Calculations on Ga$_{5}$Sb$_{2}$P$_{2}$As (space group Pm) with GGA-PBE (remark: doubtful: it includes the strain energy of another functional's geometry) yield an energy of mixing from Ga5P4As and Ga5Sb4As in the R3m structure of 48.27 meV/atom.